1. Z-phase TaCrN: DFT-PBEsol (remark: without LO-TO splitting) top zone-centre optical mode 592 1/cm
2. monoclinic GaBr₂I (space group C2/m, monoclinic): B3LYP computed band-gap energy 4.12 eV
3. Al8P4As3Sb (space group P3m1): GFN1-xTB (tight binding) cell volume per atom 21.9 Å³ per atom
4. tetragonal LaPtSn₂Si (space group I4mm, tetragonal): DFT-r2SCAN cell volume per atom 23.0 Å³ per atom
5. PtSe2 (space group Fd-3m): DFT-r2SCAN (remark: without LO-TO splitting) top zone-centre optical mode 225 1/cm
6. rhombohedral Sr₂AsCl (space group R3̄m, rhombohedral): TM cell volume per atom 30.5 Å³ per atom
7. monoclinic MgCdNb₂S₇ (space group C2, monoclinic): optB86b-vdW (remark: doubtful: it includes the strain energy of another functional's geometry) ΔHf -0.84 eV/atom
8. L12 Pd₃Sn, under biaxial strain of +1.5% in the (111) plane, other dimensions fixed: DFT-HSE06 E(ε) − E(0) 8.356 meV/atom, average in-plane normal stress (+ tensile, − compressive) 5.228 GPa
9. tetragonal LaRh₂P₂ (space group I4/mmm, tetragonal): DFT (LDA) ΔHf -1.14 eV/atom
10. orthorhombic Al₃GaAsSb₃ (space group Pmm2, orthorhombic): optB88-vdW cell volume per atom 28.4 Å³ per atom
11. monoclinic TlIn₂H₃F₆ (space group C2/m, monoclinic): DFT-HSE06 (remark: doubtful: it includes the strain energy of another functional's geometry) mixing energy relative to TlHF₂ and InHF₂ in the R3̄m structure -0.152 meV/atom
12. cubic Cs₃TeO₄F (space group P4̄3m, cubic), (111)-plane biaxial strain: -1.5%: DFT-HSE06 computed band-gap energy 5.07 eV